Relaxed structures from a DFT study of an O vacancy near the interface of SiO2 on Si0.5Ge0.5(001) strained to Si

They can include metastable forms and reference structures, such as a clean host or a free molecule. Learned potentials proposed many of the starting structures, and made any amorphous part.

A reaction's end (Ge44H7O68Si89, charge +1), relaxed in r2SCAN:
208
Lattice="10.8886 0 0 0 10.8886 0 0.5626 0.159 30.5215" pbc="T T T"
O 2.869 8.147 0.137
O 8.386 2.654 0.255
Si 4.393 4.143 0.62
Si 1.695 7.074 0.589
Si 3.939 9.31 0.628
Si 1.319 1.23 0.704
Si 9.141 9.092 0.749
Si 7.285 1.53 0.759
Si 9.45 3.774 0.839
Si 7.505 7.338 0.767
Si 2.804 5.386 1.873
Ge 5.627 8.221 1.948
Ge 5.72 2.791 2.039
Si 8.317 5.484 2.003
Ge 0.143 8.221 1.967
Si 2.809 10.864 2.005
Si 8.283 10.811 2.119
Ge 0.116 2.63 2.175
Ge 4.214 6.753 3.311
Ge 4.223 1.378 3.357
Si 1.544 4.074 3.403
Ge 9.721 6.78 3.434
Si 1.496 9.539 3.438
Si 7.023 4.144 3.473
Si 6.888 9.543 3.49
Ge 9.631 1.256 3.556
Si 2.887 8.163 4.75
Si 2.901 2.755 4.797
Ge 5.565 5.422 4.837
Si 8.318 8.183 4.801
Si 8.331 2.753 4.856
Ge 0.182 5.387 4.859
Ge 0.153 10.8 4.934
Ge 5.54 10.89 4.873
Ge 1.562 1.37 6.231
Si 4.21 4.071 6.249
Ge 1.584 6.803 6.225
Ge 6.987 6.812 6.229
Si 4.168 9.5 6.225
Ge 6.977 1.382 6.252
Si 9.675 4.055 6.263
Si 9.624 9.475 6.283
Si 8.316 5.398 7.628
Ge 5.593 8.204 7.64
Si 2.854 10.842 7.636
Ge 0.176 2.734 7.673
Ge 5.607 2.761 7.67
Si 2.886 5.41 7.656
Ge 0.168 8.16 7.651
Si 8.302 10.857 7.656
Ge 4.199 1.344 9.025
Ge 9.669 6.754 9.04
Ge 9.652 1.341 9.077
Si 1.566 4.066 9.069
Si 7.009 4.084 9.074
Ge 4.226 6.799 9.072
Si 1.53 9.516 9.061
Si 6.964 9.536 9.066
Si 8.322 8.159 10.403
Si 2.908 2.727 10.462
Si 8.338 2.753 10.493
Ge 5.625 5.405 10.485
Ge 11.056 5.375 10.467
Si 2.877 8.199 10.468
Ge 11.044 10.835 10.488
Ge 5.566 10.878 10.464
Si 9.62 9.47 11.826
Ge 1.586 1.336 11.877
Ge 6.934 1.398 11.878
Si 4.239 4.061 11.881
Si 9.706 4.059 11.915
Ge 1.563 6.768 11.864
Ge 7.037 6.798 11.879
Si 4.188 9.558 11.883
Ge 10.989 8.115 13.227
Ge 5.611 8.219 13.211
Si 8.246 10.804 13.171
Ge 11.127 2.725 13.301
Si 2.93 5.398 13.279
Si 8.385 5.418 13.309
Ge 5.579 2.784 13.384
Si 2.875 10.864 13.36
Ge 9.645 1.231 14.5
Ge 4.288 6.832 14.646
Si 1.475 9.412 14.614
Si 1.658 4.059 14.723
Si 7.056 4.132 14.736
Si 6.944 9.527 14.655
Ge 4.194 1.384 14.842
Ge 9.694 6.778 14.794
Si 10.951 10.724 15.895
Si 8.39 2.63 15.952
Si 2.828 8.118 16.022
Ge 5.84 5.676 16.127
Si 8.316 8.271 16.076
Ge 0.3 5.387 16.151
Ge 5.627 10.844 16.156
Si 3.095 2.962 16.314
O 1.102 0.897 16.599
Si 10.101 3.582 17.225
Si 7.273 1.165 17.387
Si 3.975 9.61 17.371
Si 9.435 9.803 17.406
Si 4.369 4.527 17.482
Si 1.931 6.509 17.493
Ge 6.913 7.251 17.707
Si 0.82 1.99 17.757
O 2.315 2.642 17.784
O 3.18 5.568 18.045
H 3.061 10.581 18.035
O 8.385 10.971 17.966
O 6.624 2.124 18.59
H 9.666 3.928 18.625
O 10.034 8.973 18.698
O 1.149 7.16 18.772
Si 5.343 8.586 18.897
H 8.266 3.975 18.98
O 11.194 1.207 19.072
Si 5.937 3.518 19.067
O 7.476 4.492 19.301
O 9.58 6.447 19.463
Si 10.673 7.683 19.454
Si 7.977 6.203 19.613
O 5.998 9.86 19.721
O 4.808 7.539 20.052
Si 10.837 1.258 20.648
O 5.41 3.402 20.573
O 11.057 8.154 20.947
O 9.236 1.159 20.951
O 4.676 0.905 21.062
O 0.487 2.673 21.187
O 7.651 6.342 21.185
Si 5.606 10.479 21.175
O 0.633 10.823 21.295
Si 4.58 2.429 21.596
O 3.052 2.877 21.579
Si 4.536 7.746 21.648
O 1.535 5.016 21.876
Si 10.885 9.454 21.9
O 6.967 10.926 21.895
O 3.024 7.286 21.958
O 4.799 9.318 21.978
Si 8.542 0.232 22.106
Si 1.608 3.394 22.099
O 9.283 9.679 22.073
O 5.53 6.837 22.536
Si 6.995 6.178 22.681
Si 2.31 6.102 22.802
O 5.259 2.578 23.048
O 6.945 4.606 23.068
O 0.719 9.195 23.305
O 8.777 0.913 23.541
O 1.281 2.95 23.609
O 3.456 5.253 23.569
O 7.786 6.973 23.838
O 1.352 6.734 23.926
Si 6.19 3.504 24.002
H 1.766 3.326 24.353
Si 0.673 8.091 24.481
O 7.192 2.546 24.819
O 10.05 7.741 24.84
Si 8.09 1.204 24.971
O 5.292 4.292 25.089
Si 3.899 5.103 25.113
Si 8.597 7.216 25.227
O 7.178 10.811 25.407
O 2.712 4.215 25.779
O 4.073 6.549 25.797
O 1.415 8.669 25.768
O 9.298 1.474 26.005
O 8.702 5.806 26.029
O 7.937 8.367 26.159
O 5.424 8.832 26.181
Si 6.866 9.561 26.407
H 2.883 10.616 26.438
O 0.769 2.673 26.661
Si 4.557 7.647 26.895
Si 2.179 9.443 26.965
Si 10.159 2.231 27.14
Si 2.044 3.561 27.105
O 9.377 3.612 27.498
Si 8.988 5.19 27.506
O 3.263 8.366 27.555
O 3.158 2.629 27.805
O 5.326 4.164 27.899
O 6.909 10.172 27.911
O 5.447 6.84 27.989
O 1.647 4.77 28.088
O 1.109 9.934 28.077
O 5.408 1.462 28.248
O 10.215 6.038 28.175
O 10.347 1.159 28.347
O 7.634 5.359 28.363
Si 4.6 2.836 28.504
Si 6.044 5.458 28.593
Si 6.171 0.234 28.996
Si 0.602 5.534 29.053
Si 11.022 10.755 29.076
O 9.914 9.735 29.691
O 1.422 6.721 29.782
O 5.106 10.219 29.821
H 7.765 7.267 29.859
O 7.267 0.907 29.969
O 4.438 3.143 30.089
O 10.914 4.472 30.115
H 2.468 2.275 30.223
O 5.747 5.4 30.193
O 0.939 0.342 30.389

A reaction's end (Ge44H7O68Si89, charge +1), relaxed in r2SCAN:
208
Lattice="10.8886 0 0 0 10.8886 0 0.5626 0.159 30.5215" pbc="T T T"
O 2.886 8.149 0.134
O 8.407 2.655 0.251
Si 4.393 4.147 0.625
Si 1.712 7.08 0.598
Si 3.955 9.312 0.63
Si 1.328 1.24 0.714
Si 7.298 1.538 0.754
Si 9.474 3.772 0.843
Si 7.517 7.342 0.77
Si 9.152 9.098 0.753
Si 2.811 5.389 1.885
Ge 5.734 2.8 2.036
Si 8.336 5.487 2
Ge 0.157 8.229 1.97
Ge 5.638 8.223 1.955
Si 2.822 10.867 2.005
Si 8.29 10.817 2.119
Ge 0.127 2.63 2.193
Ge 4.226 6.755 3.319
Ge 4.236 1.384 3.358
Si 1.553 4.078 3.417
Ge 9.735 6.785 3.437
Si 1.51 9.544 3.442
Si 7.039 4.149 3.474
Si 6.898 9.548 3.495
Ge 9.637 1.255 3.566
Si 2.915 2.758 4.804
Ge 5.581 5.424 4.843
Si 2.899 8.167 4.757
Si 8.33 8.188 4.806
Si 8.341 2.757 4.864
Ge 0.192 5.394 4.869
Ge 0.165 10.803 4.941
Ge 5.551 10.897 4.878
Ge 1.573 1.374 6.238
Ge 1.596 6.808 6.235
Ge 7.001 6.817 6.235
Si 4.18 9.505 6.231
Ge 6.987 1.386 6.262
Si 4.225 4.074 6.257
Si 9.686 4.059 6.271
Si 9.637 9.477 6.291
Si 8.328 5.403 7.635
Ge 5.606 8.209 7.647
Si 2.866 10.845 7.643
Ge 0.188 2.739 7.681
Ge 5.618 2.764 7.682
Si 2.9 5.414 7.665
Ge 0.179 8.164 7.663
Si 8.315 10.861 7.664
Ge 4.209 1.345 9.036
Ge 9.666 1.345 9.086
Si 1.578 4.071 9.079
Si 7.022 4.09 9.083
Ge 4.239 6.804 9.081
Ge 9.681 6.756 9.052
Si 1.544 9.521 9.07
Si 6.977 9.54 9.075
Si 8.334 8.162 10.415
Si 2.919 2.731 10.473
Si 8.351 2.759 10.502
Ge 5.639 5.411 10.495
Ge 11.068 5.377 10.48
Si 2.89 8.202 10.478
Ge 11.059 10.84 10.498
Ge 5.576 10.878 10.476
Si 9.634 9.475 11.835
Ge 1.598 1.341 11.891
Ge 6.943 1.405 11.884
Si 4.252 4.066 11.889
Si 9.719 4.062 11.931
Ge 1.576 6.773 11.875
Ge 7.051 6.802 11.893
Si 4.2 9.558 11.899
Ge 11.003 8.121 13.238
Ge 5.62 8.216 13.229
Si 8.257 10.812 13.172
Ge 0.249 2.725 13.321
Si 2.942 5.399 13.288
Si 8.398 5.423 13.327
Ge 5.594 2.792 13.393
Si 2.889 10.87 13.375
Ge 9.644 1.235 14.516
Si 1.486 9.418 14.629
Si 1.674 4.063 14.736
Ge 4.298 6.822 14.664
Si 6.96 9.537 14.657
Si 7.069 4.132 14.755
Ge 9.716 6.782 14.808
Ge 4.209 1.395 14.854
Si 10.958 10.732 15.907
Si 8.418 2.649 15.977
Si 2.839 8.118 16.033
Si 8.332 8.284 16.075
Ge 0.313 5.377 16.163
Ge 5.853 5.671 16.152
Ge 5.656 10.862 16.159
Si 3.106 2.965 16.338
O 1.097 0.931 16.589
Si 10.087 3.621 17.291
Si 7.294 1.185 17.406
Si 4 9.622 17.357
Si 9.445 9.807 17.423
Si 4.374 4.525 17.519
Si 1.935 6.511 17.505
Ge 6.963 7.238 17.708
Si 0.809 2.015 17.758
O 2.316 2.644 17.802
H 3.088 10.585 18.036
O 8.396 10.978 17.986
O 3.189 5.574 18.072
O 6.611 2.124 18.615
H 9.602 3.995 18.637
O 10.029 8.965 18.716
O 1.15 7.161 18.785
Si 5.37 8.569 18.855
Si 6.098 3.608 19.028
O 11.21 1.19 19.067
O 7.372 4.578 19.364
O 9.585 6.42 19.466
Si 10.657 7.658 19.457
Si 7.98 6.112 19.586
O 6.039 9.827 19.715
O 4.78 7.544 20.014
Si 10.838 1.232 20.632
O 5.615 3.358 20.724
O 9.237 1.143 20.947
O 4.677 0.871 21.024
O 11.044 8.125 20.961
O 0.501 2.636 21.2
O 7.689 6.381 21.186
Si 5.63 10.441 21.151
O 0.624 10.798 21.294
O 3.09 2.93 21.413
H 6.203 3.857 21.368
Si 4.541 2.342 21.625
Si 4.509 7.742 21.601
O 1.524 4.995 21.884
O 3.001 7.279 21.936
Si 10.877 9.43 21.899
O 6.96 10.939 21.901
O 4.796 9.306 21.962
Si 8.546 0.22 22.1
Si 1.644 3.375 22.052
O 9.273 9.662 22.083
O 5.498 6.815 22.48
Si 6.96 6.16 22.614
O 6.792 4.516 22.845
Si 2.301 6.096 22.79
O 5.155 2.522 23.096
O 0.714 9.181 23.311
O 8.787 0.908 23.533
O 3.459 5.248 23.548
O 1.481 2.85 23.561
O 1.357 6.717 23.93
O 7.678 6.805 23.893
Si 6.144 3.481 23.976
H 1.906 3.292 24.306
Si 0.62 8.055 24.463
O 9.975 7.676 24.691
O 7.196 2.56 24.752
Si 8.097 1.213 24.956
O 5.325 4.344 25.052
Si 3.905 5.125 25.095
Si 8.558 7.172 25.213
O 7.177 10.832 25.402
O 2.746 4.21 25.77
O 4.076 6.574 25.762
O 1.266 8.592 25.82
O 9.288 1.519 25.993
O 8.72 5.803 26.065
O 7.93 8.37 26.108
O 5.423 8.852 26.178
H 2.789 10.555 26.303
Si 6.87 9.57 26.396
O 0.768 2.696 26.646
Si 4.55 7.662 26.877
Si 2.117 9.412 26.931
Si 10.163 2.247 27.141
Si 2.049 3.574 27.097
O 9.382 3.619 27.529
Si 8.989 5.195 27.547
O 3.237 8.367 27.509
O 3.152 2.637 27.809
O 5.319 4.166 27.887
O 6.925 10.18 27.899
O 5.432 6.842 27.966
O 1.645 4.798 28.057
O 1.12 9.951 28.081
O 5.406 1.46 28.24
O 10.207 6.045 28.222
O 10.35 1.158 28.328
O 7.619 5.364 28.375
Si 4.599 2.836 28.505
Si 6.026 5.464 28.589
Si 6.183 0.239 28.991
Si 0.618 5.535 29.066
Si 11.027 10.766 29.079
O 9.922 9.745 29.692
O 1.444 6.72 29.787
O 5.128 10.214 29.817
H 7.769 7.278 29.862
O 7.279 0.924 29.954
O 4.451 3.144 30.087
O 10.957 4.451 30.119
H 2.476 2.293 30.24
O 5.72 5.416 30.183
O 0.941 0.368 30.384

A reaction's end (Ge44H7O68Si89, charge +1), relaxed in r2SCAN:
208
Lattice="10.8886 0 0 0 10.8886 0 0.5626 0.159 30.5215" pbc="T T T"
O 2.87 8.153 0.138
O 8.386 2.66 0.255
Si 4.397 4.143 0.625
Si 1.697 7.08 0.589
Si 3.94 9.315 0.625
Si 1.319 1.237 0.706
Si 9.143 9.096 0.747
Si 7.288 1.536 0.761
Si 9.452 3.778 0.84
Si 7.504 7.343 0.761
Si 2.804 5.39 1.87
Ge 5.626 8.225 1.944
Ge 5.724 2.795 2.042
Si 8.316 5.49 1.997
Ge 0.144 8.226 1.964
Si 2.813 10.871 2.001
Si 8.285 10.815 2.117
Ge 0.114 2.633 2.177
Ge 4.212 6.758 3.306
Ge 4.223 1.383 3.355
Si 1.54 4.08 3.398
Ge 9.719 6.785 3.428
Si 1.496 9.547 3.43
Si 7.025 4.152 3.471
Si 6.885 9.548 3.485
Ge 9.628 1.26 3.557
Si 2.884 8.17 4.742
Si 2.896 2.76 4.788
Ge 5.562 5.428 4.831
Si 8.314 8.187 4.794
Si 8.329 2.759 4.853
Ge 0.177 5.392 4.852
Ge 0.152 10.804 4.929
Ge 5.537 10.894 4.868
Ge 1.557 1.377 6.224
Ge 6.971 1.388 6.246
Si 4.203 4.077 6.238
Ge 1.577 6.811 6.214
Ge 6.983 6.818 6.222
Si 4.163 9.506 6.218
Si 9.671 4.062 6.258
Si 9.62 9.479 6.273
Si 2.878 5.417 7.641
Si 8.309 5.404 7.62
Ge 0.159 8.165 7.641
Ge 5.587 8.21 7.631
Si 2.847 10.848 7.628
Si 8.297 10.861 7.643
Ge 0.17 2.739 7.665
Ge 5.594 2.766 7.657
Ge 4.191 1.35 9.018
Ge 9.66 6.763 9.033
Si 1.52 9.522 9.049
Ge 9.645 1.344 9.063
Si 1.558 4.077 9.055
Si 6.994 4.09 9.059
Ge 4.215 6.805 9.057
Si 6.96 9.543 9.054
Si 2.898 2.74 10.447
Si 8.313 8.168 10.397
Si 8.317 2.751 10.47
Ge 5.613 5.415 10.47
Ge 11.046 5.38 10.455
Si 2.867 8.202 10.451
Ge 11.033 10.838 10.476
Ge 5.563 10.884 10.452
Ge 1.551 6.779 11.849
Si 9.607 9.481 11.821
Ge 1.572 1.351 11.854
Ge 6.928 1.398 11.874
Si 4.233 4.069 11.866
Si 9.677 4.062 11.881
Ge 7.021 6.807 11.868
Si 4.181 9.56 11.861
Ge 10.975 8.122 13.214
Ge 5.609 8.24 13.207
Si 8.232 10.806 13.18
Ge 11.072 2.714 13.264
Si 2.918 5.402 13.257
Si 8.364 5.415 13.285
Si 2.874 10.879 13.32
Ge 5.575 2.795 13.372
Ge 9.615 1.242 14.519
Ge 4.267 6.848 14.632
Si 1.468 9.449 14.566
Si 1.589 4.071 14.653
Si 7.054 4.126 14.736
Si 6.933 9.536 14.679
Ge 4.207 1.369 14.812
Ge 9.662 6.779 14.761
Si 10.961 10.737 15.88
Si 8.397 2.654 15.995
Si 2.812 8.176 15.981
Ge 11.137 5.382 16.104
Ge 5.925 5.757 16.109
Si 8.305 8.251 16.082
Si 2.997 2.918 16.201
Ge 5.634 10.872 16.192
O 1.1 0.919 16.586
Si 4.178 4.68 17.095
Si 10.096 3.616 17.28
Si 7.333 1.147 17.433
Si 1.827 6.592 17.401
Si 3.986 9.605 17.377
Si 9.475 9.76 17.389
O 2.331 2.66 17.731
Si 0.824 2.013 17.755
Ge 6.983 7.226 17.794
O 3.106 5.629 17.876
O 8.434 10.925 17.942
H 3.073 10.561 18.064
H 5.229 3.934 18.404
H 9.663 4.013 18.631
O 10.038 8.952 18.702
O 6.801 1.987 18.758
O 1.144 7.181 18.75
Si 5.347 8.558 18.904
O 0.356 1.205 19.072
Si 6.355 3.408 19.356
O 7.531 4.506 19.409
O 9.618 6.419 19.492
Si 10.672 7.668 19.474
Si 8.032 6.064 19.67
O 5.974 9.844 19.73
O 4.776 7.52 20.044
Si 10.889 1.242 20.651
O 5.583 3.279 20.734
O 9.289 1.145 20.961
O 11.084 8.147 20.957
O 4.673 0.836 21.176
O 0.559 2.643 21.199
O 7.738 6.351 21.244
Si 5.635 10.429 21.211
O 0.684 10.802 21.29
O 3.131 2.896 21.575
Si 4.63 2.367 21.694
Si 4.553 7.692 21.652
O 1.562 4.992 21.896
Si 10.932 9.444 21.916
O 7.016 10.897 21.876
O 3.032 7.271 21.984
O 4.876 9.243 22.022
Si 8.584 0.229 22.116
Si 1.674 3.371 22.108
O 9.337 9.684 22.118
O 5.529 6.728 22.494
Si 7.014 6.133 22.691
Si 2.324 6.082 22.824
O 6.976 4.558 23.09
O 5.247 2.528 23.174
O 0.775 9.176 23.317
O 8.774 0.941 23.543
O 1.371 2.901 23.616
O 3.471 5.237 23.593
O 1.357 6.704 23.946
O 7.718 6.955 23.887
Si 6.213 3.492 24.059
H 1.842 3.294 24.36
Si 0.668 8.063 24.484
O 10.025 7.728 24.771
O 7.217 2.549 24.892
Si 8.112 1.201 24.991
O 5.33 4.325 25.127
Si 3.922 5.108 25.135
Si 8.591 7.207 25.231
O 7.208 10.799 25.415
O 2.743 4.21 25.801
O 4.074 6.562 25.806
O 1.361 8.611 25.814
O 9.333 1.453 26.015
O 8.725 5.8 26.035
O 7.965 8.361 26.186
O 5.448 8.831 26.191
Si 6.892 9.555 26.419
H 2.84 10.59 26.37
O 0.782 2.679 26.669
Si 4.567 7.656 26.902
Si 2.163 9.428 26.956
Si 10.176 2.229 27.149
Si 2.058 3.561 27.118
O 9.383 3.605 27.504
Si 8.995 5.184 27.511
O 3.274 8.384 27.553
O 3.16 2.622 27.826
O 5.324 4.164 27.911
O 6.927 10.174 27.92
O 5.447 6.842 28
O 1.658 4.773 28.097
O 1.125 9.946 28.087
O 5.418 1.462 28.25
O 10.218 6.033 28.187
O 10.364 1.169 28.366
O 7.636 5.357 28.363
Si 4.606 2.832 28.514
Si 6.047 5.458 28.598
Si 6.18 0.235 28.997
Si 0.609 5.534 29.058
Si 11.032 10.758 29.084
O 9.92 9.737 29.69
O 1.424 6.728 29.782
O 5.112 10.22 29.819
H 7.763 7.275 29.853
O 7.269 0.91 29.975
O 4.447 3.135 30.1
O 10.928 4.473 30.125
H 2.456 2.284 30.219
O 5.754 5.399 30.199
O 0.942 0.336 30.406

A reaction's end (Ge44H7O68Si89, charge +1), relaxed in r2SCAN:
208
Lattice="10.8886 0 0 0 10.8886 0 0.5626 0.159 30.5215" pbc="T T T"
O 2.872 8.159 0.137
O 8.386 2.666 0.251
Si 4.401 4.147 0.617
Si 1.7 7.085 0.589
Si 3.943 9.32 0.628
Si 1.328 1.241 0.701
Si 9.151 9.104 0.749
Si 7.289 1.539 0.757
Si 9.45 3.785 0.838
Si 7.51 7.352 0.766
Si 2.807 5.392 1.868
Ge 5.628 8.231 1.949
Ge 5.725 2.8 2.041
Si 8.318 5.496 2.002
Ge 0.149 8.231 1.97
Si 2.815 10.876 2.006
Si 8.286 10.822 2.119
Ge 0.111 2.632 2.173
Ge 4.212 6.763 3.31
Ge 4.225 1.391 3.36
Si 1.541 4.081 3.398
Ge 9.721 6.792 3.435
Si 1.498 9.553 3.438
Si 7.024 4.158 3.475
Si 6.888 9.555 3.49
Ge 9.626 1.268 3.562
Si 2.898 2.767 4.796
Ge 5.562 5.434 4.838
Si 2.886 8.175 4.751
Si 8.316 8.195 4.802
Si 8.328 2.767 4.863
Ge 0.181 5.396 4.858
Ge 0.151 10.812 4.936
Ge 5.54 10.902 4.875
Ge 1.558 1.385 6.233
Ge 1.579 6.816 6.226
Ge 6.983 6.826 6.229
Si 4.165 9.514 6.227
Ge 6.97 1.396 6.258
Si 4.204 4.086 6.251
Si 9.673 4.071 6.267
Si 9.62 9.488 6.285
Si 8.311 5.415 7.63
Ge 5.59 8.218 7.643
Si 2.849 10.856 7.638
Ge 0.172 2.749 7.677
Ge 5.597 2.775 7.674
Si 2.88 5.424 7.659
Ge 0.161 8.172 7.654
Si 8.298 10.871 7.659
Ge 4.184 1.363 9.032
Ge 9.659 6.772 9.048
Ge 9.646 1.356 9.08
Si 1.557 4.084 9.075
Si 7.002 4.1 9.074
Ge 4.219 6.815 9.073
Si 1.523 9.531 9.062
Si 6.958 9.553 9.07
Si 8.314 8.18 10.414
Si 2.892 2.745 10.474
Si 8.33 2.77 10.494
Ge 5.617 5.42 10.486
Ge 11.045 5.39 10.474
Si 2.869 8.214 10.469
Ge 11.037 10.849 10.49
Ge 5.556 10.897 10.464
Si 9.614 9.493 11.837
Ge 1.562 1.356 11.89
Ge 6.923 1.419 11.878
Si 4.23 4.082 11.886
Si 9.693 4.074 11.923
Ge 1.553 6.786 11.867
Ge 7.026 6.813 11.882
Si 4.176 9.58 11.881
Ge 10.983 8.133 13.233
Ge 5.593 8.235 13.205
Si 8.235 10.834 13.178
Ge 11.098 2.737 13.327
Si 2.916 5.413 13.282
Si 8.374 5.435 13.316
Ge 5.576 2.806 13.388
Si 2.862 10.885 13.361
Ge 9.597 1.261 14.551
Ge 4.264 6.859 14.64
Si 1.459 9.444 14.618
Si 6.944 9.533 14.643
Si 1.646 4.072 14.728
Ge 4.178 1.413 14.839
Si 7.031 4.167 14.751
Ge 9.692 6.79 14.796
Si 10.938 10.75 15.913
Si 8.386 2.72 16.019
Si 2.81 8.146 16.022
Ge 5.822 5.727 16.118
Si 8.311 8.283 16.07
Ge 5.605 10.845 16.129
Ge 11.174 5.386 16.151
Si 3.081 2.98 16.327
O 1.081 0.939 16.599
Si 7.287 1.141 17.324
Si 10.089 3.64 17.327
Si 3.98 9.616 17.38
Si 9.438 9.792 17.417
Si 4.353 4.566 17.463
Si 1.904 6.53 17.48
Ge 6.954 7.239 17.712
Si 0.805 2.018 17.777
O 2.312 2.65 17.8
O 3.159 5.597 18.031
O 8.377 10.976 17.96
H 3.085 10.6 18.052
O 6.495 2.046 18.708
H 9.62 4.014 18.677
O 9.994 8.96 18.722
O 1.12 7.173 18.758
Si 5.377 8.573 18.87
O 11.195 1.193 19.078
Si 5.944 3.739 19.124
H 5.99 1.438 19.292
O 7.342 4.553 19.304
O 9.562 6.404 19.439
Si 10.629 7.645 19.455
Si 7.958 6.084 19.591
O 6.04 9.846 19.717
O 4.806 7.54 20.022
Si 10.822 1.197 20.65
O 5.295 3.452 20.564
O 9.22 1.058 20.946
O 4.84 0.935 20.951
O 11.033 8.095 20.952
O 0.455 2.598 21.24
O 7.68 6.36 21.176
Si 5.638 10.425 21.185
O 0.635 10.759 21.277
Si 4.582 2.416 21.599
O 3.02 2.703 21.646
Si 4.516 7.726 21.614
O 1.581 4.927 21.862
O 3.015 7.229 21.921
O 4.73 9.316 21.94
Si 10.909 9.393 21.91
O 6.985 10.799 21.964
Si 8.561 0.16 22.144
Si 1.592 3.311 22.134
O 9.317 9.62 22.153
O 5.533 6.85 22.503
Si 6.999 6.183 22.648
Si 2.326 6.039 22.779
O 5.293 2.547 23.033
O 6.93 4.607 23.038
O 0.791 9.135 23.292
O 8.794 0.902 23.545
O 3.49 5.221 23.554
O 1.25 2.931 23.656
O 7.75 6.963 23.844
O 1.362 6.661 23.906
Si 6.209 3.499 23.986
H 1.742 3.32 24.388
Si 0.688 8.023 24.461
O 7.222 2.554 24.802
O 10.048 7.7 24.768
Si 8.11 1.208 24.974
O 5.305 4.264 25.084
Si 3.922 5.093 25.105
Si 8.597 7.208 25.207
O 7.192 10.823 25.416
O 2.727 4.226 25.784
O 4.106 6.546 25.773
O 1.395 8.571 25.782
O 9.318 1.48 26.004
O 8.706 5.808 26.027
O 7.975 8.38 26.144
O 5.454 8.827 26.172
Si 6.892 9.561 26.406
H 2.841 10.569 26.354
O 0.785 2.687 26.664
Si 4.58 7.643 26.878
Si 2.168 9.403 26.936
Si 10.177 2.237 27.14
Si 2.062 3.571 27.111
O 9.389 3.615 27.499
Si 9 5.194 27.503
O 3.282 8.361 27.532
O 3.174 2.633 27.805
O 5.348 4.162 27.895
O 6.926 10.165 27.913
O 5.461 6.836 27.979
O 1.666 4.775 28.1
O 1.113 9.919 28.052
O 5.423 1.458 28.239
O 10.231 6.043 28.164
O 10.37 1.16 28.342
O 7.65 5.364 28.368
Si 4.619 2.835 28.5
Si 6.059 5.458 28.59
Si 6.184 0.233 28.992
Si 0.611 5.543 29.053
Si 11.045 10.751 29.062
O 9.934 9.745 29.692
O 1.425 6.736 29.781
O 5.116 10.223 29.819
H 7.767 7.284 29.858
O 7.275 0.912 29.968
O 4.46 3.14 30.085
O 10.917 4.487 30.117
H 2.473 2.312 30.24
O 5.755 5.404 30.189
O 0.987 0.34 30.36
